Computed values

SCAN predicts that a (112̄0)-oriented Mg₂CdZnO₄ surface [P3m1] (thickness t = 8.4 Å) has an ionization energy of 5.87 eV.
When SnS2 (P-3m1) is measured, the ionisation energy is 6.44 eV (single crystal, 300 K, slight surface contamination, possible band bending, XPS). PBE+D3(BJ) gives a two-dimensional crystal of 4H-tin disulfide (2L) an ionization energy of 6.70 eV.
DFT (LDA) gives the (110) face of magnesium tungstate (MgWO₄) [I4₁/amd] (thickness t = 7.1 Å) an ionization energy of 7.47 eV.
In the lab, the (110) surface of InP (F-43m) shows an ionisation energy of 5.69 eV ((110) face, photothreshold). DFT-PBE gives a (110)-oriented ZB indium phosphide surface (thickness t = 4.2 Å) an ionization energy of 5.34 eV.
SCAN predicts that the (111) surface of cubic K2PtBr6 [Fm-3m] (11.5 Å film) has an ionization energy of 6.54 eV.
PBE+rVV10L predicts that a two-dimensional crystal of ordered GaSe₀.₅S₀.₅ [R3m] (2L) (remark: doubtful) has an ionization energy of 5.94 eV.
PBE+D3 predicts that the (10-11) surface of In2S3 [R-3c] (11.0 Å film) has an ionization energy of 6.33 eV.
DFT-PBEsol predicts that the (11-20) surface of Ba2PCl [R-3m] (4.6 Å film) has an ionization energy of 2.99 eV.
revPBE gives the (11-20) surface of SnSi2Ge3 [P3m1] (4.1 Å film, hydrogen-capped) an ionization energy of 4.86 eV.
DFT-PBEsol gives the (0001) surface of ScInO3 [R-3] (14.3 Å film) an ionization energy of 6.30 eV.
PBE+D3 gives a (112̄0)-oriented rhombohedral LAO surface [R3̄c] (thickness t = 5.4 Å) an ionization energy of 5.82 eV.
PBE0@PBE predicts that a film with its surfaces parallel to the (101̄0) planes of zinc oxide (ZnO) (with a thickness of about 11 Å) has an ionization energy of 7.77 eV.
DFT (LDA) predicts that a (112̄0)-oriented In₂Ga₂AlAs₅ surface [R3m] (thickness t = 4.2 Å) has an ionization energy of 5.46 eV.
DFT (LDA) predicts that a sheet of Pb5SnO6 [Pm] (2 layers) (remark: doubtful) has an ionization energy of 3.98 eV.
In the lab, SiO2 (amorphous) shows an ionisation energy of 9.4 eV. PW91 gives the (001) face of stishovite (silica) (thickness t = 8.1 Å) an ionization energy of 6.73 eV.
In experiments on MoO3 (Pnma), the ionisation energy is 9.5 eV. PBE+D2 predicts that a sheet of alpha-MoO3 [Pnma] (2 layers) has an ionization energy of 8.46 eV.